Task: estimate the MACE-MPA-0 (machine-learned potential) result for Cs2AuCuO2 (C2/m).
Answer: GH 5.73 GPa, VRH-averaged elastic modulus E 15.59 GPa, Hill-averaged Poisson ratio 0.359, longitudinal wave speed cL in a polycrystal 2.217 km s⁻¹, transverse wave speed cT in a polycrystalline solid 1.039 km s⁻¹ and elastic Debye temperature θD 113.2 K

Task: estimate the PET-OMat-S (machine-learned potential) result for RuCo₂Ni₂Si₁₀ (R3m).
Answer: bulk modulus B0 150 GPa

Q: What does PET-OMat-S (machine-learned potential) give for TiMo2NbO8 (Cmm2) (remark: doubtful: it relaxed to a cell whose proportions differ from the given one's by over 8%)?
A: The lowest optical phonon frequency at Γ (imaginary shown as negative) is -227.6 1/cm.

Task: estimate the PBEsol result for FeNi₂Ge (P4/mmm) ((001)-plane biaxial strain: +2%, cell clamped out of plane) (remark: not the ground state).
Answer: near-Fermi-level density of states (DOS, window half-width ≈ 0.2 eV) 0.792 states/eV per atom, ⟨vF⟩ 2.127 10⁵ m/s, spin polarization P close to the Fermi level -56.09 %, maximum atom-resolved spin moment 2.174 μ_B, ΔE vs. the undeformed cell 12.06 meV per atom and avg. in-plane stress (+ = tension) 8.177 GPa

Q: What does PET-OMAD-S (machine-learned potential) give for CsCl-type PtAl ((001) in-plane biaxial strain of +0.75%) (remark: without LO-TO splitting)?
A: The highest-frequency Γ mode without LO–TO splitting is 230 1/cm.

Q: What does r2SCAN+D3(BJ) give for Ge₂O₃H₂ (R3̄)?
A: The effective mass of electrons is 0.88 mₑ.

Task: estimate the HSE06@PBE result for InGa₂AlO₆ (R3).
Answer: theoretical band gap Eg 4.36 eV

Q: What does PBEsol give for ordered ZnS₀.₅Se₀.₅ (R3m) (+1.6% [0001] uniaxial strain, lateral dimensions fixed)?
A: The average distance from each atom to its closest neighbor is 2.365 angstrom, the minimum first-shell coordination distance d_min of S is 2.336 angstrom and the d_max from S to its first coordination shell is 2.365 angstrom.